Computed values

AlZn<sub>2</sub>NSe<sub>2</sub> (Cmc2<sub>1</sub>, No. 36) / PBEsol / formation energy: -0.73 eV/atom
SnCdPb<sub>3</sub>Te<sub>5</sub> (R3m, No. 160), R3m order with 7% unlike pairs / PET-MAD-S 1.6 (machine-learned potential) / formation energy: -0.45 eV/atom